| Compound | Symmetry | Case | Method | Remark | ΔH_f [eV/atom] |
|---|---|---|---|---|---|
| Au4CuGa2 | Pbam | - | SevenNet-l3i5 (machine-learned potential) | - | -0.13 |
| Si2Te2I | #2 | - | rVV10 | - | -0.16 |
| CrNi5 | P-62m | - | DFT-r2SCAN | doubtful | 0.06 |
| FeCuO | #129 | - | DFT (LDA) | not the ground state | -0.64 |
| TiTe2 | #186 | two-dimensional crystal, layer count 1 | r2SCAN+D3(BJ) | - | -0.72 |
| ordered Cs2SeTe1.5S0.5 | #1 | - | DFT-HSE06 | - | -0.84 |
| ordered KHf0.75Ti0.25S2 | #166 | - | PET-MAD-S 1.6 (machine-learned potential) | - | -1.69 |
| Ag4Cu | #129 | - | DFT-PBEsol | - | 0.04 |
| Zr6Ti3VAg2 | #107 | - | DFT-PBEsol | - | 0.01 |
| ordered Cd0.8Hg0.2S0.6Se0.4 | #44 | - | DFT-r2SCAN | - | -0.65 |
| Pt4Au3 | #166 | - | WC | doubtful: it includes the strain energy of another functional's geometry | 0.03 |
| ScMoC2 | #194 | - | PET-MAD-S 1.6 (machine-learned potential) | - | -0.56 |